WMoO6 (P4/mmm), at 9 GPa
functional: PET-OMat-S (machine-learned potential)
lowest optical phonon at the zone centre (negative if imaginary): -155.7 cm⁻¹

B2 MgSc (Pm-3m), -1% uniaxial strain along [110]
functional: PBEsol
lowest optical phonon at the zone centre (negative if imaginary): 263.4 cm⁻¹

trigonal Te, +1.5% uniaxial strain parallel to [1-100]
functional: PET-OMAD-S (machine-learned potential)
lowest optical phonon at the zone centre (negative if imaginary): 70.03 cm⁻¹

NaLaZr2O6 (P4/mmm)
functional: SevenNet-0 (machine-learned potential)
lowest optical phonon at the zone centre (negative if imaginary): -89.82 cm⁻¹

K2LuAgI6 (Fm-3m)
functional: PET-OMat-S (machine-learned potential)
lowest optical phonon at the zone centre (negative if imaginary): -33.66 cm⁻¹

ordered Ta0.25Nb0.75P (C2), (001) plane strained biaxially by -3%
functional: PBEsol
lowest optical phonon at the zone centre (negative if imaginary): 144.4 cm⁻¹

ordered SnS1.25Se0.75 (P3m1)
functional: MACE-MPA-0+D3(BJ) (machine-learned potential)
lowest optical phonon at the zone centre (negative if imaginary): 15.38 cm⁻¹

2H-SiC (P63mc), +2.4% biaxial strain in the (10-10) plane, other dimensions held
functional: MEAM (force field)
lowest optical phonon at the zone centre (negative if imaginary): 269.7 cm⁻¹

Na3VO4 (I-42m), (001) plane strained biaxially by +2.4%
functional: r2SCAN
lowest optical phonon at the zone centre (negative if imaginary): 141.6 cm⁻¹
mean electronic relative permittivity: 2.560
long-wavelength refractive index (mean over directions): 1.600
birefringence (extraordinary less ordinary index): -0.006

CuMg (Pm-3m), applied [001]–[110] shear of +2.25%
functional: EAM (force field)
lowest optical phonon at the zone centre (negative if imaginary): 247.4 cm⁻¹

CdSnSe2 (R-3m)
functional: PET-OMat-S (machine-learned potential)
lowest optical phonon at the zone centre (negative if imaginary): 41.19 cm⁻¹

BaAlSiH (P3m1), (10-10) plane strained biaxially by +3%
functional: PET-OMAD-S+D3(BJ) (machine-learned potential)
lowest optical phonon at the zone centre (negative if imaginary): 132.2 cm⁻¹

CoPt2Ni (P3m1)
functional: PET-OMat-S (machine-learned potential)
lowest optical phonon at the zone centre (negative if imaginary): 44.44 cm⁻¹

Mg2Pb (P-3m1)
functional: PET-MAD-S 1.6 (machine-learned potential)
lowest optical phonon at the zone centre (negative if imaginary): 63.06 cm⁻¹

LiPtIn2 (Fm-3m)
functional: r2SCAN
lowest optical phonon at the zone centre (negative if imaginary): 110.2 cm⁻¹

ThPt2Si2 (P4/nmm), (001) plane strained biaxially by -1%
functional: PBEsol
lowest optical phonon at the zone centre (negative if imaginary): 75.37 cm⁻¹

InLiTe (Pnma)
functional: PET-OMat-S (machine-learned potential)
lowest optical phonon at the zone centre (negative if imaginary): 30.55 cm⁻¹

Ga2AlP3 (I-4m2), (001) plane strained biaxially by -1.6%
functional: PET-MAD-S 1.6 (machine-learned potential)
lowest optical phonon at the zone centre (negative if imaginary): 98.32 cm⁻¹

GaAl2BN4 (Pm)
functional: PET-OMat-S (machine-learned potential)
lowest optical phonon at the zone centre (negative if imaginary): -217.8 cm⁻¹

ordered HfS0.5Se1.5, 2D sheet
functional: PBE
lowest optical phonon at the zone centre (negative if imaginary): 31.27 cm⁻¹

MgCu2 (Fd-3m), at 20 GPa
functional: EAM (force field)
lowest optical phonon at the zone centre (negative if imaginary): 107.0 cm⁻¹

ZnAg3 (Cmmm)
functional: PET-MAD-S 1.6 (machine-learned potential)
lowest optical phonon at the zone centre (negative if imaginary): 37.05 cm⁻¹

PtCoSi (P63/mmc)
functional: SevenNet-l3i5 (machine-learned potential)
lowest optical phonon at the zone centre (negative if imaginary): -122.8 cm⁻¹

ZnSnO2 (P4mm)
functional: PBE+D3(BJ)+U
lowest optical phonon at the zone centre (negative if imaginary): 151.1 cm⁻¹
mean electronic relative permittivity: 5.705
long-wavelength refractive index (mean over directions): 2.389